## C3Si5 (I-42m)
HISS results
highest zone-center phonon frequency of the computed cell: 777.3 cm-1